DFT results

* Lu2Si2O7 (C2/m), Rh substituting for Si, 16.7% Rh: TASK total spin moment per cell 1 μB, maximum atom-resolved spin moment 0.597 μB